First-principles data

At the WC level, Ga3PSb2 [Imm2] (-2.4% biaxial strain in the (010) plane) shows a strain energy of 12.68 meV atom⁻¹ and a mean in-plane stress σ∥ (positive = tensile) of -3.266 GPa.